Within r2SCAN, HfGeO₄ (I4₁/amd) is found to have a G of 95 GPa and an elastic modulus of 251 GPa.

Fe₃Pt (P4/mmm) was studied in r2SCAN, where its heat of formation equals -0.17 eV per atom.

Within HSE06, GaAlIr₂Te₈ (Cm) is found to have a computed band gap of 0.68 eV.

A neutral N-site vacancy in Mn₁₅FeV₄N₂₀ (P4/m) was studied in r2SCAN, where its change in total supercell magnetisation on introducing a vacancy equals 0.32 μ_B.

Within r2SCAN, SrCu₂Al₂(001) surface (I4/mmm) is found to have a specific surface energy of 1.12 J/m2.

Tl₃PmCl₆ (P2₁/c) was studied in r2SCAN+rVV10, where its bulk elastic modulus equals 19 GPa.

Within HSE06, Ca2CdO3 (Immm) is found to have a computed band gap of 3.63 eV.

Sc₂Fe₃Si₅(101) surface (P4/mnc) was studied in r2SCAN, where its specific surface energy equals 1.55 J/m2.

K₂Mg₃Mo₆O₁₆ (P3̄m1) was studied in r2SCAN, where its Wulff-averaged surface energy equals 0.75 J/m2, its fractional area of the dominant set of symmetry-equivalent faces on the Wulff polyhedron equals 56 %, its degree of flatness of the equilibrium particle shape equals 3.16 and its elongation of the equilibrium morphology equals 1.

Within r2SCAN, Au4HgSb12 (Im-3) is found to have a heat of formation of 0.00 eV per atom.

Interstitial H in InGaTe2 (Pnnm) was studied in r2SCAN+rVV10, against HSE06's band edges (remark: relaxed again to a b axis 7% shorter than its try's), where its defect donor level below the conduction band edge equals 0.72 eV, its defect acceptor level above the valence band edge equals 0.14 eV, its depth of the defect's deepest level from the nearer band edge equals 0.14 eV and its defect formation energy of interstitial hydrogen in the +1 charge state for E_F at the top of the valence band equals 1.70 eV.

Within r2SCAN, Ba₈Sr₈Y₈Al₅Si₃O₃₇N₃ (P1) is found to have a heat of formation of -3.18 eV per atom.

Within HSE06, LiCr₄Tc(CO)₂₀(C₂HNF₂)₃(CN)F₂ (P1) is found to have a computed smallest direct gap of 3.54 eV.

ordered Ga₀.₅Al₁.₅O₃ (I4₁/amd) was studied in HSE06, where its heat of formation equals -2.81 eV per atom.

Within r2SCAN+rVV10, Cs₂ThCl₄F₂(201̄) surface (C2/m) is found to have a specific surface energy of 0.20 J/m2.

Within PBEsol, Ta₂WC₃(101̄2) surface (P6₃mc) is found to have a specific surface energy of 3.11 J/m2.